{"compound": "Al₂CoFe", "space_group": "Pmc2₁", "method": "vdW-DF-cx", "mean density of states in a window of roughly ±0.2 eV centred on EF [states/eV per atom]": 0.876, "spin polarisation of the electronic states near the Fermi level [%]": -47.52, "maximum local spin moment [μB]": 1.911}
{"compound": "C15 Zn₂Hf", "method": "DFT-PBEsol", "mean density of states in a window of roughly ±0.2 eV centred on EF [states/eV per atom]": 1.146}
{"compound": "GaCuBaH₆", "space_group": "F4̄3m", "method": "revTPSS", "mean density of states in a window of roughly ±0.2 eV centred on EF [states/eV per atom]": 0.115}
{"compound": "Y2MnTiO6", "space_group": "P4/mmm", "method": "DFT-PBE", "mean density of states in a window of roughly ±0.2 eV centred on EF [states/eV per atom]": 0.334}
{"compound": "ilmenite (FeTiO₃)", "method": "DFT-PBE", "mean density of states in a window of roughly ±0.2 eV centred on EF [states/eV per atom]": 0.390, "spin polarisation of the electronic states near the Fermi level [%]": -100, "maximum local spin moment [μB]": 3.552, "observed": "ordered moment 4 μB (for Fe, approximate, neutron diffraction)"}
{"compound": "LiZnAuSn", "space_group": "F-43m", "method": "DFT-PBEsol", "mean density of states in a window of roughly ±0.2 eV centred on EF [states/eV per atom]": 0.239}
{"compound": "nickel monosilicide", "space_group": "P4/mmm", "method": "rSCAN", "mean density of states in a window of roughly ±0.2 eV centred on EF [states/eV per atom]": 0.383}
{"compound": "AlBNAs", "space_group": "Pmm2", "method": "DFT-PBEsol", "mean density of states in a window of roughly ±0.2 eV centred on EF [states/eV per atom]": 0.204, "Fermi-surface average of vF [10⁵ m/s]": 8.235}
{"compound": "AgRe", "space_group": "Cmmm", "method": "DFT-r2SCAN", "mean density of states in a window of roughly ±0.2 eV centred on EF [states/eV per atom]": 0.762, "Fermi-surface average of vF [10⁵ m/s]": 5.478}
{"compound": "MoCrN₂", "space_group": "Pmm2", "method": "DFT-r2SCAN", "mean density of states in a window of roughly ±0.2 eV centred on EF [states/eV per atom]": 0.643, "Fermi-surface average of vF [10⁵ m/s]": 3.476}
{"compound": "Cu3Au-type Au₃Pd", "method": "AM05", "mean density of states in a window of roughly ±0.2 eV centred on EF [states/eV per atom]": 0.349, "Fermi-surface average of vF [10⁵ m/s]": 9.123, "G_Hill [GPa]": 33.86, "Hill Young's modulus EH [GPa]": 95.62, "elastic stiffness constant C11 [GPa]": 207.6, "elastic stiffness constant C12 [GPa]": 168.0}
{"compound": "AlFeCo₂", "space_group": "Fm3̄m", "method": "DFT-r2SCAN", "remark": "doubtful", "mean density of states in a window of roughly ±0.2 eV centred on EF [states/eV per atom]": 0.297, "spin polarisation of the electronic states near the Fermi level [%]": 25.52}
{"compound": "MoTiSi₂", "space_group": "Pmm2", "system": "(001) in-plane biaxial strain of -0.75%", "method": "DFT-r2SCAN", "mean density of states in a window of roughly ±0.2 eV centred on EF [states/eV per atom]": 0.428, "Fermi-surface average of vF [10⁵ m/s]": 5.492, "E_strain [meV/atom]": 1.768, "average in-plane stress (tensile positive) [GPa]": -2.433}
{"compound": "HfTi2VSi4", "space_group": "Pmm2", "system": "at 4 GPa", "method": "DFT-r2SCAN", "mean density of states in a window of roughly ±0.2 eV centred on EF [states/eV per atom]": 0.465}
{"compound": "HgNSe₃", "space_group": "C2/m", "method": "DFT (LDA)", "mean density of states in a window of roughly ±0.2 eV centred on EF [states/eV per atom]": 0.381}
{"compound": "TaCo2", "space_group": "I4/mmm", "system": "at 9 GPa", "method": "DFT-r2SCAN", "mean density of states in a window of roughly ±0.2 eV centred on EF [states/eV per atom]": 0.572, "Fermi-surface average of vF [10⁵ m/s]": 3.214, "spin polarisation of the electronic states near the Fermi level [%]": -36.82, "maximum local spin moment [μB]": 1.546}